DFT results

compound  case  functional  remark  E<sub>seg</sub> relative to the same defect in bulk TiSi<sub>2</sub> (negative = bound) [eV]
diffusion of the pair of substitutional W and a vacancy on Ti sites along the (131) twin boundary in C54 TiSi2  with a the shortest axis and c the longest  DFT-r2SCAN  not checked against measurements  -1.10